Calculated properties

Calculations on hexagonal Be1 Cu1 La3 S6 (space group P63) with DFT (r2SCAN) yield a shear modulus of 20 GPa and a Young's modulus of 53 GPa.
Calculations on rhombohedral Be2 Cu1 F1 O2 (space group R-3m) with DFT (r2SCAN) yield a shear modulus of 96 GPa and a Young's modulus of 242 GPa.
Calculations on orthorhombic magnesium selenite (space group Pnma) with DFT (r2SCAN) yield a shear modulus of 61.8 GPa and a Young's modulus of 152 GPa.
Calculations on tetragonal tantalum oxynitride (space group I41md) with DFT (r2SCAN) yield a shear modulus of 73 GPa and a Young's modulus of 198 GPa.
Calculations on trigonal Li2 O2 Sr1 (space group P-3m1) with DFT (r2SCAN) yield a shear modulus of 54 GPa and a Young's modulus of 133 GPa.
With DFT (r2SCAN), we obtain for orthorhombic yttrium orthoaluminate (space group Cmcm) a shear modulus of 132 GPa and a Young's modulus of 329 GPa.
With DFT (r2SCAN), we obtain for cubic zinc cobaltite (space group Fd-3m) a shear modulus of 92 GPa and a Young's modulus of 243 GPa.
Calculations on orthorhombic Be2 O3 Zn1 (space group Cmc21) with DFT (r2SCAN) yield a shear modulus of 107 GPa and a Young's modulus of 271 GPa.
Calculations on orthorhombic P13 Se11 Zr12 (space group Pmm2) with DFT (r2SCAN) yield a shear modulus of 31 GPa and a Young's modulus of 75 GPa.
With DFT (r2SCAN), we obtain for lithium niobite (LiNbO2) a shear modulus of 111 GPa and a Young's modulus of 273 GPa.
With DFT (r2SCAN), we obtain for PdSbTe (space group P213) a shear modulus of 36 GPa and a Young's modulus of 94 GPa.
Calculations on trigonal B2 N1 P1 (space group P3m1) with DFT (r2SCAN) yield a shear modulus of 194 GPa and a Young's modulus of 452 GPa.
Calculations on pyrolusite (manganese dioxide) with DFT (r2SCAN) yield a shear modulus of 118 GPa and a Young's modulus of 308 GPa.
With DFT (r2SCAN), we obtain for ZrGaSn (space group Cmmm) a shear modulus of 46 GPa and a Young's modulus of 119 GPa.
With DFT (r2SCAN), we obtain for rutile titanium dioxide a shear modulus of 120 GPa and a Young's modulus of 307 GPa. In the lab, it shows a shear modulus of 112.4 GPa (rutile, ultrasonic) and a Young's modulus of 283 GPa (rutile, ceramic).
With DFT (r2SCAN), we obtain for rhombohedral Hf1 Nd4 O14 Ti3 (space group R-3m) a shear modulus of 101 GPa and a Young's modulus of 259 GPa.